Computed values

Crystal & Functional & Remark & Thermochemical threshold energy at 0 K [eV] \\
\hline
gas-phase electron-impact dissociative ionization e + IrOCl → IrO⁺ + Cl + 2e & ωB97M-V//ωB97X-D3(BJ) & not checked against measurements & 13.36 \\
the gas-phase dissociative electron attachment e⁻ + IrCl2Br2 → IrCl2Br + Br⁻ & r2SCAN-D4//ωB97X-D3(BJ) & not checked against measurements; a ground state's spin is unsure & -1.37 \\
the gas-phase dissociative ionization e⁻ + SiH2(vinyl) → SiH2⁺ + C2H3 + 2 e⁻ & CCSD(T)//ωB97X-D3(BJ) & not checked against measurements & 12.26 \\
gas-phase dissociative electron attachment e⁻ + HfCpF → HfF⁻ + Cp & CCSD(T)//ωB97X-D3(BJ) & not checked against measurements & 4.11 \\
the gas-phase dissociative electron attachment e⁻ + Hf(OMe)2 → Hf(OMe) + OCH3⁻ & ωB97M-V//ωB97X-D3(BJ) & not checked against measurements & 3.66 \\
gas-phase dissociative electron attachment e⁻ + TiF2(NMe2) → TiF(NMe2) + F⁻ & ωB97M-V//ωB97X-D3(BJ) & not checked against measurements & 3.20 \\
the gas-phase dissociative ionization e⁻ + SeCl(NH2) → SeCl⁺ + NH2 + 2 e⁻ & ωB97M-V//ωB97X-D3(BJ) & not checked against measurements & 11.91 \\
dissociative electron attachment to gas-phase WF3Cl yielding Cl⁻ and WF3 & CCSD(T)//ωB97X-D3(BJ) & not checked against measurements; a ground state's spin is unsure & 0.30 \\
dissociative electron attachment to gas-phase IrOCl yielding O⁻ and IrCl & PBE0-D3(BJ)//ωB97X-D3(BJ) & not checked against measurements & 3.70 \\
gas-phase dissociative ionization e⁻ + MnMe(CO)3 → MnMe(CO)2 + CO⁺ + 2 e⁻ & B2GP-PLYP-D3(BJ)//ωB97X-D3(BJ) & not checked against measurements; a ground state's spin is unsure; spin-contaminated & 15.95 \\
gas-phase dissociative electron attachment e⁻ + GaMe2(iPr) → GaMe(iPr) + CH3⁻ & r2SCAN-D4//ωB97X-D3(BJ) & not checked against measurements & 3.07 \\
gas-phase dissociative ionization e⁻ + GaMe3(PH3) → GaMe3 + PH3⁺ + 2 e⁻ & ωB97M-V//ωB97X-D3(BJ) & not checked against measurements & 10.10 \\